Simulation summary

ωB97M-V with measured sublimation enthalpies gives the reaction Ru(Me-amd)2(CO)2(g) + 2 H2O(g) → Ru(s) + 2 CH3NC(CH3)NCH2(g) + 2 CO2(g) + 3 H2(g) (Me-amd: N,N'-dimethylacetamidinate) (remark: this method missed its lab check) a ΔH_rxn(298 K) of 2.29 eV.
CCSD(T) with measured sublimation enthalpies predicts that the reaction Rh(C2H4)2(acac)(g) + 8 H2O(g) → Rh(s) + 2 C2H4(g) + 5 CO2(g) + 23/2 H2(g) (acac: acetylacetonate) has a ΔH_rxn(298 K) of 3.62 eV.
CCSD(T) with measured sublimation enthalpies gives the reaction MoCp(CO)2(NO)(g) + 5/2 CH3OH(g) → Mo(s) + CpH(g) + 9/2 HCHO(g) + NO(g) a ΔH_rxn(298 K) of 4.65 eV.